DFT results

formula, space group, method, density [g/cm³], energy above competing phases [meV/atom], cohesive energy [eV/atom], states at Fermi level [per eV per atom]
TaMnCu6, Fm-3m, r2SCAN, 9.80, 245, 4.11, 0.63